First-principles data

DD-PBE0 run on H interstitial in an amorphous In-Nb mixed oxide (In:Nb = 5:1 by moles of metal) (remark: a learned potential made the glass; not checked against measurements; some of its traps are shallow in r2SCAN, and may ionise in a larger cell) finished: standard deviation over sites of the energy as a hydroxyl beside two trapped electrons less that as a hydride (charge -1) = 0.36 eV